- LiTi3N4 (Pm-3m): r2SCAN K0 272 GPa
- Na2SrCu3Sb3 (P6_3/mcm, #193): r2SCAN+rVV10 K0 44 GPa